Simulation summary

crystal  space group  case  method  electron work function [eV]
intermetallic RuRh4Al5  P4/mmm  (101) slab, 5.8 Å film  r²SCAN  3.97